[harmonic transition-state theory on optB88-vdW//rev-vdW-DF2] surface step MeCp* → cyclo[C(CH2)CHCHCHCH]* + H* on Rh(100) (remark: the same calculation in rev-vdW-DF2 missed its lab check on barriers): 200 °C forward rate constant, log10(k/s⁻¹) = 9.2, 300 °C forward rate constant, log10(k/s⁻¹) = 9.8, 400 °C forward rate constant, log10(k/s⁻¹) = 10.2, log10(k_rev/s⁻¹) at 300 °C, per site at unit coverages = 6.7
[harmonic transition-state theory on optB88-vdW//rev-vdW-DF2] reaction RhCl(CO)2* → RhCl(CO)* + CO* on Si-terminated MnP-type RhSi(011) (axes b < a < c) precovered with 12.6 H per nm², 1.58 nm² cell (remark: the same calculation in rev-vdW-DF2 missed its lab check on clean surfaces' barriers; the layer rearranges into a higher form than its reference, and a lower one may exist; it may split as it lands; the barrier may be too high, as the path starts above the reactants' lowest state; the saddle has no imaginary mode on a rigid slab; may be too fast, as any rise to the separated fragments isn't counted): 200 °C forward rate constant, log10(k/s⁻¹) = -2.0, 300 °C forward rate constant, log10(k/s⁻¹) = 0.5, 400 °C forward rate constant, log10(k/s⁻¹) = 2.3